Q: What does TPSS give for ScPb2NbO6 [Pmm2] (+1.6% uniaxial strain along [010]) (remark: doubtful)?
A: The mean electron effective mass is 0.84 electron masses.

Q: What does LAK give for ScB2N3 [No. 42]?
A: The mean electron effective mass is 0.56 electron masses.

Task: estimate the r2SCAN result for MoBr6 [No. 229].
Answer: mean electron effective mass 1.66 electron masses

Q: What does PBE+D3(BJ) give for kochkarite (PbBi4Te7) [No. 164] (biaxially strained by -1.5% in the (0001) plane)?
A: The mean electron effective mass is 0.11 electron masses.
In experiments on PbBi4Te7 (P-3m1), the electron mass is 0.29 m_e (strongly degenerate n-type, plasma edge reflectivity).

Task: estimate the PBE result for Ag2TaNbO6 [No. 146].
Answer: mean electron effective mass 0.85 electron masses

Task: estimate the r2SCAN result for RbKNb2O6 [No. 123] (-0.8% strain applied along the [001] axis).
Answer: mean electron effective mass 0.42 electron masses

Q: What does LDA give for ordered MgS0.5Se0.5 [No. 8]?
A: The mean electron effective mass is 0.21 electron masses.

Task: estimate the mBJ result for Hf3SiO8 [No. 10] (P = 3 GPa).
Answer: mean electron effective mass 0.71 electron masses